Calculated properties

With r2SCAN with a full core hole, we obtain for an O atom (of a hydroxyl; neighbours Ga at 1.86 Å (which has 5 O), In at 2.28 Å (5 O); H at 0.973 Å; 0.97 Å from the defect) at interstitial H (charge +1; as a hydroxyl; nearest metals Ga at 2.5 Å, In at 2.9 Å, In at 2.9 Å, Ga at 3.0 Å and Ga at 3.2 Å) in amorphous indium gallium oxide with an atomic In:Ga ratio of 1:2 (convolved with a 1 eV broadening function, energies calibrated on the observed peak of ZnO) (remark: such values missed their lab check; a learned potential made the glass; the structure isn't a minimum in HSE06) a photon energy at which the O K-edge absorption cross section first reaches 0.25 Mb of 533.77 eV, an intensity-weighted mean energy of the O K-edge absorption (528–548 eV) of 539.22 eV, an E_peak (O K-edge XAS, peak 1 of 2) of 536.7 eV and an energy of the 2nd of 2 maxima in the oxygen K-edge X-ray absorption spectrum of 540.1 eV.